Calculated properties

DFT-r2SCAN predicts that GdPtGe (Pnma, No. 62) has a quadrupole coupling size (Ge) of 31.9 MHz and a highest NQR line (Ge) of 5.32 MHz.